| Compound | Theory | Remark | Adatom–Te bond length (shortest) at the most stable site [Å] | Adatom height at the lowest-energy site, relative to the outermost atom of the clean surface [Å] | Bader partial charge at the energetically preferred site [e] | Absolute value of the Hirshfeld-projected spin moment on the adatom, most stable site [μB] |
|---|---|---|---|---|---|---|
| single Si adatom supported on a MoTe2 monolayer sheet | r2SCAN+rVV10 | functionals disagree on its spin | 2.54 | 2.46 | 0.16 | 1.32 |